HSE06 hybrid DFT predicts that BrCl2GaRb [P1] has a calculated electronic band gap of 4.75 eV.

PET-OMAD-S (machine-learned potential) gives AlGaAsSb [R3m] a G_H of 30.98 GPa, an E_Hill of 78.13 GPa, an elastic constant C11 of 98.03 GPa, an elastic constant C12 of 30.91 GPa, an elastic constant C13 of 30.62 GPa and an elastic constant C33 of 110.4 GPa.